According to r2SCAN linear response, Cr3Rb2S4 [No. 8] (transition: Néel) has a Weiss constant θ from linear-response Jij of -891 K, a spin-wave bandwidth (linear response) of 123 meV and a magnon velocity from linear response of 33.9 km s⁻¹.
According to DFT-PBE, CoGe2Ta6 [No. 189] has a volumetric mass density of 14.28 g/cm3, a signed distance to the hull of all other phases (positive above) of 2 meV/atom, a cohesive energy per atom of 7.12 eV/atom and an electronic DOS g(EF) of 0.46 per eV per atom.